Task: estimate the ωB97X-D3(BJ) result for the gas-phase ligand exchange NiH(tmeda)Cl + AlH3 → NiH2(tmeda) + AlH2Cl (tmeda: tetramethylethylenediamine).
Answer: second reactant's reacting Al–H bond length 1.59 Å, Al–H Mayer bond order in the second reactant (reacting bond) 0.95 and q(Al) (Hirshfeld, second reactant) 0.49 e